Compound  Space group  Functional  Result
BeCd2ZnTe4  I-4, #82  PET-MAD-S 1.6 (machine-learned potential)  bulk modulus 45 GPa
LaYInZn  F-43m, #216  MS2  formation energy -0.44 eV/atom